DFT results

Task: estimate the HSE06 on r²SCAN geometries result for an O atom (bonded to 2 In and 2 Zn at 1.92 to 2.30 Å) in amorphous InGaZnO4 generated with a cooling rate of 270 K/ps (pristine, quenched model 3) (remark: such values missed their lab check; a learned potential made the glass).
Answer: ¹⁷O C_Q 0.92 MHz